PBE0-D3(BJ)/SMD//B3LYP-D4 with 12 explicit outer waters run on solution-phase equilibrium [Pd(CH3N5)(OH)(H2O)2]⁺ ⇄ [Pd(CH2N5)(OH)(H2O)2] + H⁺ (solvent: water), ligand, in any protonation state: 5-aminotetrazolate (remark: the same calculation in ωB97M-V/SMD missed its lab check; the method's mean absolute error on like measurements is 2.2 log units) finished: pK_a at 25 °C = 4.0
PBE0-D3(BJ)/SMD//B3LYP-D4 with no outer waters and a literature proton hydration energy run on aqueous deprotonation reaction [Bi(C2O4)(H2O)6]⁺ → [Bi(C2O4)(OH)(H2O)3] + H⁺ + 2 H2O, ligand, in any protonation state: oxalate (remark: the same calculation in ωB97M-V/SMD missed its lab check; the method's mean absolute error on like measurements is 4.1 log units) finished: pK_a at 25 °C = 0.3
LC-ωPBE-D3(BJ)/SMD//B3LYP-D4 with no outer waters and a literature proton hydration energy run on reaction [Te(C6H5O7)(OH)4]⁻(aq) ⇌ [TeO(C6H5O7)(OH)3]²⁻(aq) + H⁺(aq), ligand, in any protonation state: citrate (remark: the same calculation in ωB97M-V/SMD missed its lab check; the method's mean absolute error on like measurements is 4.1 log units) finished: pK_a at 25 °C = 5.0
PBE0-D3(BJ)/SMD//B3LYP-D4 with no outer waters and a literature proton hydration energy run on aqueous-phase deprotonation step [Pb(C3H2O4)(H2O)3] → [Pb(C3H2O4)(OH)(H2O)2]⁻ + H⁺, ligand, in any protonation state: malonate (remark: the same calculation in ωB97M-V/SMD missed its lab check; the method's mean absolute error on like measurements is 4.1 log units) finished: pK_a at 25 °C = 13.0